Rb6IF12 (#148) by DFT-r2SCAN -> nearest-neighbour I–F distance 2.00 Å, nearest-neighbour Rb–F distance 2.64 Å
C6H20N2O9Pt (#2) by r2SCAN+rVV10 -> conduction-band effective mass at 5° from the a axis 19 m₀, me* at 12° from b 49 m₀
La3Ru2Pd (#123) by DFT-r2SCAN -> La 5d contribution to N(EF) in states per eV per La atom 0.25, La 4f contribution to N(EF) in states per eV per La atom 0.039, Ru 4d contribution to N(EF) in states per eV per Ru atom 0.48, Pd 4d contribution to N(EF) in states per eV per Pd atom 0.10
C14H5AsO5S2W (#2) by r2SCAN+rVV10 -> E_form -0.19 eV per atom